{"compound": "Cs₃Al₂H₃F₆", "space_group": "P6₃/m", "system": "wavelength: 157, thickness: 1000, diameter: 30, bias: 2, gap: G0W0, bands: semilocal", "method": "a photodiode's simulation (drift-diffusion, with G0W0's gap and AMSET on r2SCAN's bands)", "photodiode f_3dB [GHz]": 0.01, "quantum efficiency under 157 nm illumination [%]": 74, "bandwidth-efficiency product [GHz]": 0.01, "saturation photocurrent per unit area [A/cm²]": 3.4}